| formula | symmetry | system | functional | relative energy vs. P2 ordering [meV atom⁻¹] |
|---|---|---|---|---|
| TaNbMoSi₆ | P222₁ | P2221 ordered phase, 0% dissimilar pairs | PET-OMat-S (machine-learned potential) | -0.014 |
| GaSiGe₂ | P1 | P1 ordered phase, 50% dissimilar pairs | MACE-MPA-0 (machine-learned potential) | -14.45 |
| SnHfSiO₆ | P222₁ | P2221 ordered phase, 0% dissimilar pairs | revPBE | 5.802 |